Simulation summary

Compound  Space group  Functional  Remark  Top optical phonon [cm⁻¹]
ordered Ba1.5Ca0.5PN3  P-3m1, #164  r2SCAN  has imaginary modes; without LO-TO splitting  1086
MgSb4Te7  P-3m1  r²SCAN+rVV10  without LO-TO splitting  227